Simulation summary

DFT-r2SCAN predicts that a Ga atom (with a share of the trapped electrons; neighbours O at 1.92, 1.94 and 1.95 Å; nearest metal Zn at 2.51 Å; 1.69 Å from the defect) at an O vacancy holding one H (charge -1; as H on metal; the missing O was bonded to 1 Ga and 2 Zn; nearest metals Zn at 1.6 Å, Ga at 1.7 Å, Zn at 2.1 Å, Zn at 3.2 Å and Ga at 3.3 Å) in In-Ga-Zn oxide (amorphous, 1:1:2 metal atomic ratio) (remark: such values missed their lab check; a learned potential made the glass; it may ionize in a larger cell; metals trap two of the electrons, and in HSE06 such forms are almost never as stable as charge +1) has a quadrupole coupling C_Q of ⁷¹Ga of -26.6 MHz and a field-gradient asymmetry η of 0.21.
DFT-PBEsol gives the band of the Si-O stretch of OH bonded to Hf and Si (one mode per cell) at the reacting site before the step O-Hf(OMe)3* + H2S → O-Hf(OMe)2(SH)* + MeOH (earlier: Hf(OMe)4 monomer binds at O-H and loses OMe as MeOH) on α-cristobalite SiO₂(101) slab bearing 4.9 single silanols (≡Si-OH) per square nanometer of surface (cell area 1.6 nm²) (remark: not checked against measurements; rough, from few k-points) an infrared intensity (per cell, summed over both in-plane directions) of 170 km/mol.
r2SCAN ΔSCF on r2SCAN+rVV10 geometries gives a surface O atom (bonded to Hf, and to Ta of the adsorbate; accepting an H bond from O; level with the adsorbate-free surface's top heavy atom) beside the adsorbed product of the step O-H* + Ta(NtBu)(NEt2)3 → O-Ta(NtBu)(NEt2)2* + HNEt2 on surface-hydroxylated m-HfO₂(-111) (2.3 OH_t and 2.3 OH_br per nm²) (at a coverage of 0.76/nm²) (remark: its lab check passed, but had no case like this; the product may have lower forms) a core-level O 1s binding energy (from the vacuum level of the adsorbate-free surface, calibrated to one measured line) of 535.30 eV, a core-level O 1s binding-energy shift (relative to the substrate's own line) of 0.10 eV, an initial-state part of the O 1s shift (relative to the substrate's own line) of 0.21 eV and a final-state (screening) part of the O 1s shift (relative to the substrate's own line) of -0.11 eV.
RPBE on rescaled rev-vdW-DF2 geometries predicts that inward diffusion of F at the Si/Ti-terminated C54-TiSi2(131) surface (axes a < b < c, the most weakly bound atom of an adsorbed layer of 5.4 F atoms/nm² (4 per cell), with the others left on the surface, from its most stable site on the surface to that up to 2.15 Å deep) (remark: not checked against measurements; the saddle leads to a state with a displaced host atom) has an overall barrier (without zero-point energy) of 2.64 eV.
r2SCAN ΔSCF on r2SCAN+rVV10 geometries gives an N atom (bonded to 2 C and Sb, and to Cu of the surface; one of 2 alike) of intact adsorbed Sb(NMe2)3 on bare Cu(111) (coverage 1.14 per nm²) (remark: not checked against measurements) a core-level N 1s binding-energy shift (relative to N bonded to 2 C and Sb in gaseous Sb(NMe2)3, after adding the adsorbate-free surface's work function) of -1.03 eV, an initial-state part of the N 1s shift (relative to N bonded to 2 C and Sb in gaseous Sb(NMe2)3, after adding the adsorbate-free surface's work function) of 1.53 eV and a final-state (screening) part of the N 1s shift (relative to N bonded to 2 C and Sb in gaseous Sb(NMe2)3, after adding the adsorbate-free surface's work function) of -2.56 eV.
r2SCAN with a full core hole predicts that an O atom (neighbours Zn at 1.92 Å (which has 4 O), Zn at 1.97 Å (4 O), Zn at 1.98 Å (5 O), Zn at 2.25 Å (5 O)) in amorphous Ga-Zn oxide (Ga:Zn = 1:5) (defect-free, quenched sample 7, rearranged to a lower form, 1 eV broadening, energy scale calibrated to ZnO's measured peak) (remark: not checked against measurements; a learned potential made the glass) has a peak cross-section of the O K-edge absorption (1st of 2 peaks) of 1.21 Mb and a peak cross-section of the O K-edge absorption (2nd of 2 peaks) of 0.63 Mb.
HSE06 (relaxed in HSE06) gives interstitial H in amorphous In2O3 (in cells of 150 atoms) (model 1 (150 atoms/cell), Fermi level at E_C, reservoir ½H₂) (remark: a learned potential made the glass; the activation energy is too high, to judge by measurements on In-Ga-Zn oxides) a lowest formation energy plus long-range migration barrier (charge +1) of -0.41 eV.
DFT-r2SCAN gives a Ga atom (bonded to 4 O; to 5 O without the defect; 2.09 Å from the defect) at an O vacancy (charge +2; the missing O was bonded to 2 Ga and 1 Zn; nearest metals Ga at 2.0 Å, Ga at 2.1 Å, Zn at 2.1 Å, Ga at 2.2 Å and Ga at 3.2 Å) in amorphous gallium-zinc oxide (1:1 Ga:Zn) (remark: such values missed their lab check; a learned potential made the glass; includes a lasting rearrangement of the glass) a quadrupole coupling C_Q of ⁷¹Ga of -16.7 MHz and a field-gradient asymmetry η of 0.84.
r2SCAN+rVV10 gives a top Mg atom (originally bonded to 5 Cl) carrying 2 dmae (the surface has 2 Cl fewer; dmae = 2-dimethylaminoethoxide) on (10-14) facet of MgCl₂ (1.56 nm² surface cell) a Bader charge of the Mg atom of 1.74 e, a total Bader charge of the ligands of -1.77 e, an outward displacement of the Mg atom of -0.18 Å, a length of the Mg atom's shortest bond to the surface of 2.38 Å and a number of the Mg atom's remaining bonds to the surface of 3.
RPBE on rescaled r2SCAN geometries predicts that a free-standing (10-11) slab, 0.43 nm thick, of NbSi₂ (niobium disilicide) (space group P6₂22, hexagonal) (11-atomic-layer slab with two Si-terminated surfaces, each cleaved 0.67 Å above the underlying Si layer) (remark: this method missed its lab check on elements' work functions; the relaxation wasn't fully converged) has a work function of 4.72 eV.
DD-PBE0 on r2SCAN geometries predicts that an extra Ag atom in hydrogenated amorphous silicon nitride (SiN:H) with 20% H (mean over cells' lowest sites) (remark: not checked against measurements; the glass is a bond-switching model; the guest binds to a flaw of the glass in some cells) has a transition level above valence band (+1/-1) of 3.51 eV.
LAK on r2SCAN geometries predicts that R3m InGaZnO₄ with 11.1% of the Zn atoms replaced by Sc (1.4×10²¹ cm⁻³) (Ga and Zn ordered into separate layers, periodic impurities in the neutral charge state, lattice vectors from r2SCAN before doping, SOC off) (remark: not checked against measurements) has a computed band gap of the undoped host of 1.981 eV.
RPBE predicts that Si diffusion along the Σ5 (001) twist grain boundary in bcc W (remark: the same calculation in r2SCAN missed its lab check) has a segregation energy from its most stable site in bulk W (negative if bound) of -1.46 eV.
PBEsol ΔSCF on r2SCAN+rVV10 geometries gives a Cl atom (bonded to Hf, and to Si of the surface; one of 2 alike) of intact adsorbed HfCl4 on clean p(2×2)-reconstructed Si₀.₅Ge₀.₅(100) surface with asymmetric dimers (at a coverage of 0.82/nm²) (remark: its lab check passed, but had no case like this; one random arrangement of the alloy) a core-level Cl 2p3/2 binding energy (from the vacuum level of the adsorbate-free surface, calibrated to one measured line) of 204.63 eV.
HISS predicts that a gallium-on-aluminum substitution adjacent to an oxygen-site vacancy in corundum (aluminium oxide) (total magnetization (μB): 0 for q = +2, 1 for q = +1, metastable minimum for q = +1) (remark: one charge is never the lowest (negative U)) has a mass-weighted displacement ΔQ between the charge states (+2/+1) of 1.96 amu^½ Å and a largest displacement of an atom between the charge states (+2/+1) of 0.17 Å.
PBEsol ΔSCF on r2SCAN geometries gives Be on Ga's site in zinc-blende GaSb (space group F-43m) (charge -1, atom: Ga with 4 Sb at 2.65 to 2.67 Å, 4.3 Å from the defect) (remark: such values missed their lab check, which had only other elements; one k-point can split like atoms by about 0.3 eV) a core-level Ga 2p binding-energy shift (relative to the perfect crystal) of -0.20 eV.
LAK on r2SCAN geometries predicts that an In atom (bonded to 6 O at 2.11 to 2.34 Å) in amorphous In-Ga oxide (In:Ga = 3:1) (defect-free, quenched sample 8) (remark: such values missed their lab check, which had only other elements; a learned potential made the glass) has a quadrupole coupling C_Q of ¹¹⁵In of 185 MHz.
LAK on r2SCAN geometries gives an O atom (bonded to 2 In and 1 Ga at 1.85 to 2.13 Å) in amorphous In-Ga-Zn oxide (In:Ga:Zn = 3:1:1) (defect-free, quenched sample 5) (remark: such values missed their lab check; a learned potential made the glass; the sign means little, as η is near 1) a quadrupole coupling C_Q of ¹⁷O of -3.36 MHz.
HSE06 on r2SCAN+rVV10 geometries gives Al-doped monoclinic HfO₂ (P21/c) with Al on 12.5% of cation sites and charge-compensating vacancies on 3.12% of O sites (lattice-matched to the polar phase's (001) plane under -2% biaxial strain, own minimum-energy orientation, cation disorder from a single Hf₂₈Al₄O₆₂ SQS) (remark: not checked against measurements; a more distorted form of the stress-free polar phase is lower) an energy relative to the polar Pca21 film of -78.5 meV per formula unit.
DFT-r2SCAN gives a regular Si-N bond near the nitrided SiO₂/4H-SiC interface on the polar faces (1.2 Å into the 4H-SiC from interface 2, the C face, (000-1), of 4H-SiC against nitrided SiO2, total charge 0, reaction: Si-N + H2 → Si-H + H-N) (remark: one path at one site in one model; not checked against measurements) a forward barrier of 1.80 eV, a reverse barrier of 0.69 eV and a reaction energy (final less initial state) of 1.11 eV.
PBEsol ΔSCF on r2SCAN+rVV10 geometries predicts that a surface Ni atom (bonded to 4 Si, and to I and Hf of the adsorbate; 0.3 Å above the adsorbate-free surface's top heavy atom) beside intact adsorbed HfI4 on clean NiSi(010) slab (Miller indices referred to the Pnma cell with b shortest) (at a coverage of 0.89/nm²) (remark: its lab check passed, but had no case like this; the thin slab distorts; the surface is metastable, as it has a lower form; partly dissociated, with a bond stretched by over 18%; at best metastable, as a reacted form is lower) has a core-level Ni 2p3/2 binding-energy shift (relative to the substrate's own line) of -0.60 eV.
RPBE-D3//r2SCAN+rVV10 predicts that O₃ on bare (unpassivated) zincblende ZnS(110) (coverage 0.82 per nm², reacted: split into 3 × O (on S and Zn), 2 O-O bonds opened) (remark: the same calculation in r2SCAN+rVV10 missed its lab check; other products may be lower) has a reactive adsorption energy from the gas (negative if exothermic) of -5.64 eV.
TASK on r2SCAN+rVV10 geometries gives a shorted capacitor of polar (Pca21) Hf0.5Zr0.5O2 (001) between O-ended IrO2(100) electrodes (8 cation planes thick, ordered alloy, rutile IrO2 strained to fit the film, abrupt single-domain model, polarization counted from cubic fluorite, with 1/2 O added for each outermost cation at its top interface, polarized toward the top interface, reached by spontaneous reversal from the opposite polarity) (remark: not checked against measurements; the reference film became distorted at an interface) a shift of the top interface's electron barrier from the stoichiometric interface's (with the stoichiometric capacitor polarized the opposite way) of -0.98 eV.
PBEsol on rescaled r2SCAN geometries predicts that a freestanding NW (wire axis ∥ [2-1-10], D = 0.66 nm) of Ni₂Al₃ (space group P-3m1, trigonal) (10 atoms per unit cell, composition Al₆Ni₄) (remark: this method missed its lab check on elements' work functions) has a work function of 4.27 eV.
r2SCAN+rVV10 predicts that 2H-MoTe₂:N (P63/mmc, [N] = 2.6×10²⁰ cm⁻³, 1% of Te sites) (3D bulk layered phase, charge-neutral ordered dopants, undoped r2SCAN+rVV10 cell, 3m dopant site) (remark: not checked against measurements) has a mean nearest-neighbor distance of N of 1.993 Å, a displacement of N from the lattice site of 1.01 Å, a magnetic moment per dopant of 0.90 μB and a mean nearest-neighbor distance of the replaced atom in the undoped host of 2.722 Å.
rev-vdW-DF2 predicts that O* on Ir(211) with 5.5 pre-adsorbed O* per nm² (surface cell area 1.09 nm²) has a net Bader charge on the adsorbate of -0.68 e, a work function change on adsorption of 0.37 eV and a highest harmonic wavenumber of the adsorbate of 600 cm-1.
TASK predicts that a Ge dangling bond (backed by three Ge) near the interface of SiO2 on Ge(001) (1.0 Å into the Ge from interface 2) (remark: one site in one model; the same calculation in HSE06 failed its lab check on Si and SiC) has an effective correlation energy U (charge 0) of 0.54 eV.
r2SCAN+rVV10 predicts that the reaction In(CH3)2* + H* → InCH3* + CH4(g) (elimination from an adsorbed fragment; the group's CH3 leaves with the other site's H) at two bonded surface atoms (In-H and N-In(CH3)2) on otherwise uncovered (10-10) surface of InN (1.61 nm² surface cell) (remark: the initial surface has a lower form; the surface rearranged as it relaxed) has a zero-point correction to the reaction energy (to the separated products) of 0.06 eV.
DFT (LDA) gives perovskite BaZrO₃ with 1 Zr replaced by Ge in a supercell of 8 formula units (monodomain C2/m crystal, stress-free lattice, a ≤ b ≤ c in the pseudocubic frame, fixed-strain values at 0 K) (remark: not checked against measurements; its symmetry isn't settled) a permittivity between fields of ±1 MV/cm (along c) of 45.3, a polarization induced by 1 MV/cm (along c) of 3.92 μC/cm² and an energy density stored at 1 MV/cm (along c) of 1.97 J/cm³.
DFT-HSE06 gives a magnesium-on-zirconium substitution in monoclinic zirconium oxide (net magnetization 1 μB (q = -1), 0 μB (q = -2)) (remark: one charge is never the lowest (negative U)) a mass-weighted displacement ΔQ between the charge states (-1/-2) of 2.51 amu^½ Å and a largest displacement of an atom between the charge states (-1/-2) of 0.17 Å.
r2SCAN+rVV10//rev-vdW-DF2 predicts that CH₃CH₂I* dissociation to C₂H₅* + I* on PF₃/Mo(110) with 3.6 PF₃ species/nm² (surface cell area 1.12 nm²) (remark: not checked against measurements) has a reaction energy (each species adsorbed separately) of -2.19 eV.
binary-encounter-Bethe (BEB) theory on G0W0 levels//ωB97X-D3(BJ) gives gaseous BI2 (name: boron diiodide) (remark: not checked against measurements) a total electron-impact ionization cross section at 10 eV of 0.265 Å², a total electron-impact ionization cross section at 12 eV of 1.46 Å², a total electron-impact ionization cross section at 15 eV of 3.97 Å², a total electron-impact ionization cross section at 20 eV of 7.33 Å², a total electron-impact ionization cross section at 30 eV of 11.1 Å² and a total electron-impact ionization cross section at 50 eV of 13.0 Å².